DFT results

Calculations on the reaction [C2H3O2]* + MoCp2H2 → H* + [C2H3O2]MoH(C5H5)2* (MoCp2H2 = bis(cyclopentadienyl)dihydridomolybdenum) at a full inhibitor layer of acetic acid (bound by AcOH + OH* → C2H3O2* + H2O; 5.4 per nm²) on a-Al2O3 slab with 7.2 surface OH per nm² (1.11 nm² surface unit cell) with optB88-vdW//r2SCAN+rVV10 (remark: not checked against measurements; a higher saddle may lie on the way; an unconfirmed saddle; one patch of a glass that a learned potential made; other bonds change too; the reference layer relaxed to a lower form; the slab has a lower form) yield a transition-state energy (relative to the separated reactants) of 2.48 eV and an activation barrier (from the adsorbed state) of 3.27 eV.